DFT results

tetragonal CuAlS2(110) covered by cubic AlP(110), coincidence cell 2
functional: HSE06 hybrid DFT
remark: not checked against measurements
VBO (AlP relative to CuAlS2): 0.26 eV
CBO (AlP relative to CuAlS2): -0.61 eV

monoclinic Sr2B2O5(101) covered by tetragonal ZrO2(100)
functional: r2SCAN+rVV10 with HSE06 band edges
VBO (ZrO2 relative to Sr2B2O5): 0.48 eV
CBO (ZrO2 relative to Sr2B2O5): 0.01 eV

tetragonal MgGeAs2(001) covered by tetragonal CuAlTe2(001), coincidence cell 2
functional: HSE06 hybrid DFT
remark: not checked against measurements
VBO (CuAlTe2 relative to MgGeAs2): 0.55 eV
CBO (CuAlTe2 relative to MgGeAs2): 1.13 eV

cubic BeTe(110) covered by tetragonal CuAlSe2(110)
functional: r2SCAN+rVV10 with HSE06 band edges
VBO (CuAlSe2 relative to BeTe): -0.50 eV

InSe(0001) [P63/mmc] covered by cubic GeTe(111)
functional: r2SCAN+rVV10 with HSE06 band edges
VBO (GeTe relative to InSe): 1.27 eV
CBO (GeTe relative to InSe): 0.43 eV

tetragonal HfO2(001) covered by tetragonal AlGaAs2(001) [zincblende (100)]
functional: r2SCAN+rVV10 with HSE06 band edges
VBO (AlGaAs2 relative to HfO2): 4.45 eV
CBO (AlGaAs2 relative to HfO2): -0.10 eV

tetragonal CdSiAs2(110) covered by tetragonal InGaP2(100) [zincblende (110)]
functional: r2SCAN+rVV10
remark: not checked against measurements
VBO (InGaP2 relative to CdSiAs2): -0.15 eV
CBO (InGaP2 relative to CdSiAs2): 0.11 eV

orthorhombic Ag2O3(010) covered by cubic YN(100)
functional: r2SCAN+rVV10 with HSE06 band edges
VBO (YN relative to Ag2O3): 0.88 eV
CBO (YN relative to Ag2O3): 0.24 eV